Simulation summary

Compound  Symmetry  Method  Remark  Mixing energy relative to LuTaO₄ and YTaO₄ in the I41/a structure [meV per atom]
YLuTa2O8  I-4  PBEsol  doubtful: the cell and its end members may not have kept one structure  0.705